Computed values

PET-OMat-S (machine-learned potential) run on Ruddlesden–Popper Ba3Sn2O7 (remark: without LO-TO splitting) finished: top zone-centre optical mode = 606 cm-1
PET-OMat-S (machine-learned potential) run on FeTeSe (space group Pmn21) finished: lowest optical phonon frequency at Γ (imaginary shown as negative) = 113.1 cm-1
PET-OMAD-S (machine-learned potential) run on Cs2Cu2Br3Cl3 (space group Fmm2) finished: lowest optical phonon frequency at Γ (imaginary shown as negative) = 38.23 cm-1
DFT-PBEsol run on Pt10Zn3Sn3 (space group Amm2), ε_biax = +2.4% in the (100) plane, all other strains zero finished: average nearest-neighbour interatomic distance = 2.709 Å, minimum first-shell distance around Zn = 2.641 Å, longest Zn bond length in the first coordination shell = 3.137 Å
DFT (r2SCAN) run on WMoN2 (space group P3m1), -1.5% biaxial strain parallel to (10-10) (remark: doubtful: the average over energy may be far from the value at the Fermi level itself, and can even change the other way) finished: density of states N(E) averaged over approximately E_F ± 0.2 eV = 0.640 states/eV per atom
DFT (r2SCAN) run on zinc metasilicate (space group C2/m), +3% [010] uniaxial strain, lateral dimensions fixed finished: E(ε) − E(0) = 9.286 meV/atom, uniaxial stress (+ tensile, − compressive) = 10.12 GPa
r2SCAN+rVV10 run on Ag2PbPI (space group P3m1) finished: mean atomic volume = 26.3 Å^3/atom
rev-vdW-DF2 run on AsBN2 (space group R3m) (remark: without LO-TO splitting) finished: top zone-centre optical mode = 974 cm-1